Simulation summary

bare Ru(0001) surface, reaction [CHO2]* + Ru(tmm)(CO)3 → [CHO2]Ru(tmm)(CO)2* + CO (Ru(tmm)(CO)3 = tricarbonyl(trimethylenemethane)ruthenium) at a full inhibitor layer of HCOOH (bound by HCOOH → CHO2* + ½ H2; 7.6 per nm²), 1.57 nm² surface unit cell | r2SCAN+rVV10 (remark: not checked against measurements) | reaction energy before product desorption, relative to the separated reactants: 1.17 eV | overall energy change of reaction from isolated reactants to isolated products: 1.38 eV
the reaction CHC* + O* → C2* + OH* on Ir(111) | optB88-vdW//rev-vdW-DF2 (remark: not checked against measurements) | ΔE_rxn (species adsorbed separately): 1.00 eV
reaction TiCl* + H* → Ti* + HCl* on Si-terminated TiSi(210) (axes b < c < a) | RPBE//rev-vdW-DF2 (remark: this method puts whole depositions too far uphill) | ΔE_rxn (species adsorbed separately): 2.18 eV
HI_ads → H_ads + I_ads on Al3Sc(111), Al/Sc-terminated | r2SCAN+rVV10//rev-vdW-DF2 (remark: not checked against measurements) | ΔE_rxn (species adsorbed separately): -1.99 eV
the reaction SiBr3I* → SiBr3* + I* on Si-terminated Mo3Si(110) | r2SCAN+rVV10//rev-vdW-DF2 (remark: not checked against measurements) | ΔE_rxn (species adsorbed separately): -1.56 eV
amorphous SiO2 with 4.1 Si-CH3 per nm², etch step (*O)3Si(CH3) + HF(g) → (*O)3SiF + CH4(g) (HF replacing CH3), at the Si that starts bonded to O at 1.61, O at 1.64, O at 1.66 and C at 1.84 Å, whose 1.84 Å bond breaks, 1.45 nm² cell | r2SCAN+rVV10 (remark: not checked against measurements; may include the release of crowding strain; one patch of a glass that a learned potential made; one site of one small amorphous model) | relative energy of the separated products (separated reactants = 0): -1.71 eV | reaction energy from separated reactants to adsorbed products: -1.82 eV | desorption energy E_des of the volatile product: 0.12 eV
bare Cu(111), reaction Hf(NMe2)4 → C8H23HfN4* + H* (by C-H scission; Hf(NMe2)4 = tetrakis(dimethylamido)hafnium) at a full inhibitor layer of HCOOH (bound by HCOOH → CHO2* + ½ H2; 6.7 per nm²), less one molecule per cell,, 1.48 nm² cell | optB88-vdW//r2SCAN+rVV10 (remark: not checked against measurements; the inhibitors move aside, over an unknown barrier) | reaction energy before product desorption, relative to the separated reactants: -1.94 eV
a-TiO2 slab with 4.1 surface OH per nm², reaction O-H* + Ti(NMe2)4 → O-Ti(NMe2)3* + HNMe2 (Ti(NMe2)4 = tetrakis(dimethylamido)titanium) at a full inhibitor layer of aniline (bound by aniline + OH* → C6H6N* + H2O; 2.7 per nm²), 1.46 nm² surface unit cell | rev-vdW-DF2//r2SCAN+rVV10 (remark: not checked against measurements; a surface atom is drawn up, over an unknown barrier; one patch of a glass that a learned potential made) | reaction energy before product desorption, relative to the separated reactants: -1.28 eV | overall energy change of reaction from isolated reactants to isolated products: -0.19 eV
reaction Ni(iPr-dad)2* → Ni(CH3CH(CH3)NCHCHNC(CH3)CH3)(iPr-dad)* + H* on Ni/Si-terminated NiSi(111) precovered with 13.0 Si per nm², 1.54 nm² cell, iPr-dad: 1,4-diisopropyl-1,4-diazabutadiene | rev-vdW-DF2 (remark: this method puts whole depositions too far uphill; the surface itself rearranges; the search may have missed a lower arrangement of the layer) | ΔE_rxn (species adsorbed separately): -1.81 eV
chlorine transfer from adsorbed SiCl3N(C(CH3)(NCH3))(CH3) to the Si-terminated (011) face of IrSi (axis order b < a < c) to form SiCl2N(C(CH3)(NCH3))(CH3)* + Cl* | rev-vdW-DF2 (remark: not checked against measurements; a lower, chelated state may have been missed) | ΔE_rxn (species adsorbed separately): -2.03 eV
a-WO3 with 4.1 OH/nm² (W native oxide model), reaction Ru(tmm)(CO)3 → Ru(tmm)(CO)2* + CO (Ru(tmm)(CO)3 = tricarbonyl(trimethylenemethane)ruthenium) at a full inhibitor layer of trimethoxy(propyl)silane (bound by Si(nPr)(OMe)3 + H* → SiC5H13O2* + CH4O; 2.0 per nm²), less one molecule per cell,, 1.46 nm² surface unit cell | rev-vdW-DF2//r2SCAN+rVV10 (remark: not checked against measurements; one patch of a glass that a learned potential made) | overall energy change of reaction from isolated reactants to isolated products: 1.22 eV
the reaction cyclo[C(CHCH)CHCHCHCH]* + O* → cyclo[C(CHC)CHCHCHCH]* + OH* on Ni(111) | RPBE//rev-vdW-DF2 (remark: not checked against measurements) | ΔE_rxn (species adsorbed separately): 0.20 eV
reaction Al(acac)(CH3)* → Al(acac)* + CH3* on Mo(321), acac: acetylacetonate | optB88-vdW//rev-vdW-DF2 (remark: this method puts whole depositions too far uphill) | ΔE_rxn (species adsorbed separately): -0.51 eV
phosphorus-doped oxide (PSG) with 1 P per 8 Si (Si32P4O74 cell), reaction P-O + H2 → P-H + H-O of one molecule with one P-O bond, one representative bond, r = 1.57 Å, attacked atom P (neighbors O ×4), leaving atom O (neighbors P ×1, Si ×1, bond angle 153°) | rev-vdW-DF2 on r2SCAN+rVV10 geometries (remark: the same calculation in r2SCAN+rVV10 missed its lab check on reaction energies; the glass is a bond-switching model) | overall reaction energy from the free gas molecule and guest-free glass to the product (negative if downhill): 0.39 eV
scission of surface-bound CH3C(CH)CH into surface-bound CH3CCH and CH on the Al/Ni termination of NiAl(110) | RPBE//rev-vdW-DF2 (remark: not checked against measurements) | ΔE_rxn (species adsorbed separately): 0.08 eV
decomposition of SiHF2* into SiHF* and F* over Si/Ti-terminated TiSi2(131) in the C54 phase (lattice constants ordered a < b < c) | r2SCAN+rVV10//rev-vdW-DF2 (remark: not checked against measurements) | ΔE_rxn (species adsorbed separately): -0.31 eV
amorphous Si3N4, surface groups: 4.3 NH2/nm² + 4.3 NH/nm², reaction N-H* + HfCpCl3 → N-Hf(C5H5)Cl2* + HCl (HfCpCl3 = trichloro(cyclopentadienyl)hafnium) at a full inhibitor layer of acetylacetone (enol) (bound by Hacac + NH2* → C5H7O2* + NH3; 3.4 per nm²), less one molecule per cell,, 1.16 nm² surface unit cell | rev-vdW-DF2//r2SCAN+rVV10 (remark: not checked against measurements; its edge-sharing tetrahedra may be unusually reactive; one patch of a glass that a learned potential made; the separated products may be too high; the slab has a lower form) | overall energy change of reaction from isolated reactants to isolated products: 1.46 eV
hydroxylated bixbyite Y2O3(111), with 3.1 bridging OH per nm², reaction O-H* + HfCl4 → O-HfCl3* + HCl (first ligand exchange), 1.94 nm² cell | rev-vdW-DF2//r2SCAN+rVV10 (remark: not checked against measurements; other bonds change too) | reaction energy after desorption of the gaseous product, relative to the separated reactants: -1.38 eV | reaction energy from separated reactants to adsorbed products, before desorption: -1.78 eV | desorption energy E_des (gaseous product): 0.40 eV
the reaction CNH* → NH* + C* on Rh(111) | optB88-vdW//rev-vdW-DF2 (remark: not checked against measurements) | ΔE_rxn (species adsorbed separately): -0.26 eV
AlBr* + H* → HBr* + Al* on Al3Ta(110) (Al termination) | r2SCAN+rVV10//rev-vdW-DF2 (remark: this method puts whole depositions too far uphill; the surface itself rearranges) | ΔE_rxn (species adsorbed separately): 1.12 eV
a-Al2O3 slab with 7.2 surface OH per nm², reaction [C6H5O]* + MoO2Cl2 → Cl* + [C6H5O]MoO2Cl at a full inhibitor layer of phenol (bound by phenol + OH* → C6H5O* + H2O; 3.6 per nm²), less one molecule per cell,, 1.11 nm² surface unit cell | optB88-vdW//r2SCAN+rVV10 (remark: not checked against measurements; one patch of a glass that a learned potential made; the slab has a lower form) | reaction energy before product desorption, relative to the separated reactants: -0.74 eV | overall energy change of reaction from isolated reactants to isolated products: 0.62 eV
HCO(ads) → CO(ads) + H(ads) on IrAl(110) with mixed Al/Ir termination | r2SCAN+rVV10//rev-vdW-DF2 (remark: not checked against measurements) | ΔE_rxn (species adsorbed separately): -1.27 eV
Nb(110) + 3.3 Cl nm⁻² (terrace), etch step *NbOCl2 + *Cl → NbOCl3(g) (the Nb is an adatom, and takes Cl from the terrace), surface unit cell of 1.23 nm² | rev-vdW-DF2//r2SCAN+rVV10 (remark: not checked against measurements; the initial surface has a lower form) | energy of reaction with the products at infinite separation: 4.54 eV | reaction energy with the adsorbed products as the final state: 0.22 eV | E(adsorbed product, lowest form found) − E(reactant state): -0.22 eV
reaction Al(Me-amd)(CH3)2* → Al(CH3)2* + Me-amd* on Al-terminated RuAl(100), Me-amd: N,N'-dimethylacetamidinate | r2SCAN+rVV10//rev-vdW-DF2 (remark: this method puts whole depositions too far uphill) | ΔE_rxn (species adsorbed separately): 0.20 eV